compound & symmetry & functional & remark & E$_{mix}$ (ref. HfRhGe and HfRhSi, both P$\bar{6}$2m) [meV/atom] \\
\hline
Hf3Rh3SiGe2 & P-6 & MACE-MPA-0 (machine-learned potential) & doubtful: the cell and its end members may not have kept one structure & 4.136 \\